| crystal | space group | case | method | remark | result | expt. |
|---|---|---|---|---|---|---|
| Fe2(HPO3)3 | P63/m | - | r²SCAN + SOC | - | orbital moments (spins along c, Fe) 0.014 μB; orbital moments (spins along a, Fe) 0.013 μB | - |
| tetragonal Zr₆IrPd intermetallic | I4/mmm | 193Ir Mössbauer effect | DFT (r2SCAN) | - | quadrupole splitting (Ir) -2.28 mm/s; field gradient Vzz (Ir) -14.8 ×10²¹ V/m²; field gradient's asymmetry (Ir) 0.00 | - |
| trigonal ZnO (zinc(II) oxide) | P3m1 | electron transport | HSE06 + SOC | - | Seebeck coefficient at 900 K (doping 1e+20 per cm³) -103 μV/K | - |
| orthorhombic V₃NiIr₂ intermetallic | Cmmm | - | DFT (r2SCAN) | - | field gradient Vzz (Ir) 5.09 ×10²¹ V/m²; field gradient's asymmetry (Ir) 0.28 | - |
| P6/mmm YCu₅(0001)/R-3m GeSb₂Te₄(0001) interface | - | - | r²SCAN+rVV10 with HSE06 band edges | this method failed a lab check: a barrier's change between two metals on one substrate | electron barrier -0.07 eV; hole barrier 0.19 eV | - |
| K2Co(H2P2O7)2·2H2O | P-1 | at 300 K | r²SCAN+U | - | median free path (heat carriers) 8.9 nm; median lifetime (heat carriers) 3.6 ps | - |
| orthorhombic YAgO (yttrium silver oxide) | Cmce | - | DFT (r2SCAN) | - | daylight through a 10 nm film 58 % | - |
| monoclinic Hg₂PdBr₈ (mercury palladium bromide) | C2/m | - | r²SCAN+rVV10 | - | field gradient Vzz (Hg) 21.8 ×10²¹ V/m²; field gradient's asymmetry (Hg) 0.37; quadrupole coupling size (Hg) 204 MHz; highest NQR line (Hg) 104 MHz | - |
| monoclinic Ca₂LaNbO₆ (calcium lanthanum niobium oxide) | Pc | Ca on the La site (Ca_La), in the growth that favours it most | r²SCAN with HSE06 band edges | - | formation energy with Fermi level in mid gap -0.28 eV | - |
| tetragonal Ta₂NbAu₂ intermetallic | I4/mmm | - | DFT (r2SCAN) | - | field gradient Vzz (Au) -12.1 ×10²¹ V/m²; field gradient's asymmetry (Au) 0.00; quadrupole coupling size (Au) 160 MHz; highest NQR line (Au) 80.0 MHz | - |
| monoclinic Ba₃C₅F₂La₂O₁₅ | C2/m | at 300 K | DFT (r2SCAN) | - | median free path (heat carriers) 13 nm; median lifetime (heat carriers) 4.9 ps | - |
| tetragonal Ca₂PdH₆ (calcium palladium hydride) | I4/mmm | - | DFT (r2SCAN) | - | daylight through a 10 nm film 73 % | - |
| tetragonal LaFe₂Si₂ (lanthanum iron silicide) | I4/mmm | - | r²SCAN + SOC | - | magnetic anisotropy constant 0.097 MJ/m³; magnetic anisotropy energy 0.026 meV per magnetic atom | - |
| DyNbO4 | I41/a | interstitial O, in the growth that favours it most | r²SCAN with HSE06 band edges | - | formation energy with Fermi level at valence band top (charge +2) 1.00 eV | - |
| Ni4Pt4Cu | I4/mmm | - | DFT (r2SCAN) | - | field gradient's asymmetry (Ni) 0.01; field gradient Vzz (Pt) -4.82 ×10²¹ V/m²; field gradient's asymmetry (Pt) 0.98 | - |
| tetragonal MnFe₃Pd₁₂ intermetallic | P4/mmm | - | r²SCAN + SOC | - | orbital moments (spins along c, Mn) 0.013 μB; orbital moments (spins along a, Mn) 0.013 μB | - |
| In₀.₃₁₂₅Al₀.₆₈₇₅As₀.₃₁₂₅P₀.₆₈₇₅/AlAs interface on GaAs(110) | - | - | HSE06 + SOC | - | electron barrier from the first layer into the second -0.023 eV | - |
| monoclinic NaPb₂OsO₆ (sodium lead osmium oxide) | P2₁/c | - | DFT (r2SCAN) | - | field gradient Vzz (Os) -4.59 ×10²¹ V/m²; field gradient's asymmetry (Os) 0.94; quadrupole coupling size (Os) 95.4 MHz; highest NQR line (Os) 54.3 MHz | - |
| monoclinic FePS | P2₁/c | - | HSE06 + SOC | - | undoped Seebeck coefficient (600 K) 530 μV/K; undoped Seebeck coefficient (900 K) 285 μV/K | - |
| stannite Ag₂CdSe₄Sn | - | - | GW (G₀W₀@HSE06) | - | calculated band gap 1.11 eV | - |
| YHf2Fe9 | R-3m | - | r²SCAN + SOC | - | orbital moments (spins along c, Hf) -0.059 μB; orbital moments (spins along a, Y) -0.007 μB | - |
| trigonal Na₂SO₃ (sodium sulphite) | P-3 | at 300 K | DFT (r2SCAN) | - | median lifetime (heat carriers) 1.6 ps | - |
| hexagonal IrAl₆Si₂ (iridium aluminum silicide) | P-62m | 193Ir Mössbauer effect | DFT (r2SCAN) | - | quadrupole splitting (Ir) 2.97 mm/s; field gradient Vzz (Ir) 19.2 ×10²¹ V/m²; field gradient's asymmetry (Ir) 0.00 | - |
| orthorhombic SrPtZn₂Al intermetallic | Imm2 | - | DFT (r2SCAN) | - | field gradient Vzz (Pt) -7.13 ×10²¹ V/m²; field gradient's asymmetry (Pt) 0.34 | - |
| orthorhombic FO₅SeSrV | Pbca | Sr vacancy defect (Va_Sr) | r²SCAN with HSE06 band edges | - | transition level above valence band (0/-1) 1.62 eV; transition level below conduction band (0/-1) 2.86 eV; transition level above valence band (-1/-2) 1.78 eV; transition level below conduction band (-1/-2) 2.70 eV | - |
| monoclinic Ba₄PdAs (barium palladium arsenide) | P2/m | - | r²SCAN+rVV10 | - | net magnetic moment 0.00 μB per atom | - |
| Mg8Pt2Au | C2/m | - | DFT (r2SCAN) | - | field gradient Vzz (Pt) 6.35 ×10²¹ V/m²; field gradient's asymmetry (Pt) 0.14; field gradient Vzz (Au) -11.2 ×10²¹ V/m²; field gradient's asymmetry (Au) 0.32; quadrupole coupling size (Au) 148 MHz; highest NQR line (Au) 75.2 MHz | - |
| α-GeTe | R3m | - | r²SCAN+rVV10, Reuss's bound at 300 K | - | bulk modulus 31 GPa | bulk modulus 49.9 GPa |
| orthorhombic Ba₂SrBi₂ intermetallic | Cmc2₁ | - | r²SCAN + SOC | The undoped crystal's own electrons and holes change the coefficient by 10 μV/K or more up to 10¹⁹ per cm³ at 900 K, and the second set's often at heavier doping and lower temperature too. Those values hang on the gap, and on giving electrons and holes the same relaxation time. r2SCAN usually makes a gap too narrow. HSE06 gives these bands a gap of 0.88 eV | undoped Seebeck coefficient (c, 600 K) -68 μV/K | - |
| tetragonal FeNi₄ intermetallic | I4/m | - | r²SCAN + SOC | - | magnetic anisotropy constant 0.44 MJ/m³; magnetic anisotropy energy 0.030 meV per magnetic atom; magnetic anisotropy field 0.88 T; magnetic hardness parameter 0.59; bound on the energy product 318 kJ/m³ | FeNi4 (Fm-3m): magnetic anisotropy constant 0.00015 MJ/m³ (approximate value) |
| monoclinic Au₂B₂SSe₃ | C2 | 197Au Mössbauer effect | DFT (r2SCAN) | - | quadrupole splitting (Au) 2.36 mm/s; field gradient Vzz (Au) 21.4 ×10²¹ V/m²; field gradient's asymmetry (Au) 0.49 | - |
| LaFeGe3 | I4mm | - | r²SCAN + SOC | - | magnetic anisotropy constant -0.13 MJ/m³; magnetic anisotropy energy -0.078 meV per magnetic atom | - |